Simulation summary

SevenNet-0 (machine-learned potential) gives NaDySSe (R3m) a formation enthalpy of -1.79 eV per atom.